## AlHf2N MAX phase, neutral interstitial hydrogen atom, 32 atoms per supercell
r²SCAN results
maximum atomic displacement in the host lattice: 0.110 angstrom

## hexagonal WSi2 [P6222], Mg substituting for W, 1 in 9
r²SCAN results
lattice parameter a: 4.635 angstrom
unit cell dimension c: 6.555 angstrom
average distance from the dopant site to its 10 nearest neighbors: 2.653 angstrom
per-atom volume change ΔV/V0: 1.565 %